First-principles data

AlBiFe₂O₆ (R3, no. 146) (uniaxially strained by -0.75% along [0001]) was studied in SCAN, where its net magnetic moment μ equals 0.00 Bohr magnetons per atom.